Calculated properties

PET-OMat-S (machine-learned potential) run on B4P3As [I-42m], -2% uniaxial strain along [001] finished: volume = 12.1 Å³ per atom
vdW-DF2 run on IrTa2Ge2 [P4/mbm] finished: density of states within about 0.2 eV of the Fermi level = 0.774 states/eV per atom
vdW-DF-C09 run on SnZnCl6 [P3] (remark: doubtful: it includes the strain energy of another functional's geometry) finished: energy relative to the R-3 order = 42.70 meV/atom
DFT-r2SCAN run on HgZnBa2O4 [P2/m] finished: mean electron mass = 0.64 electron masses
DFT-HSE06 run on FeRbCs2F6 [I4/m] (remark: doubtful: it includes the strain energy of another functional's geometry) finished: energy of formation = -2.86 eV per atom
PET-OMat-S (machine-learned potential) run on Cu3SrBa2As3 [R32], R32 order with 58% unlike pairs finished: energy relative to the R32 order with 67% unlike pairs = -1.103 meV/atom
HSE06+D3 run on body-centered cubic argon finished: lattice constant a = 4.447 Å, density = 1.509 g/cm³, mean distance to the nearest neighbour = 3.851 Å [measured: Ar (fcc, Fm-3m): density 1.771 g/cm³ (0 K)]
DFT-r2SCAN run on AlNiTlF6 [P312] finished: volume = 15.3 Å³ per atom
DSH run on AgBaNaGeS4 [I-4], on the lattice of NaBaAgSnS4 finished: calculated band gap = 3.25 eV
DFT-r2SCAN run on Al3Ga2B3As8 [P-6m2] finished: calculated band gap = 0.00 eV
v2-sregTM run on Cu2IrBa [R-3m], on the lattice of BaNiCu2 finished: density of states within about 0.2 eV of the Fermi level = 0.573 states/eV per atom, mean Fermi velocity = 3.903 10⁵ m/s
HSE06+D3 run on SbAs3Se6 [P21/m], +0.8% uniaxial strain along [100] finished: volume = 25.4 Å³ per atom